DFT results

## MnBr2 (I-42d)
r²SCAN+U+rVV10 results
mean atomic volume: 31 Å³ per atom

## CsCo2NbS6 (C2)
DFT-r2SCAN results
mean atomic volume: 24 Å³ per atom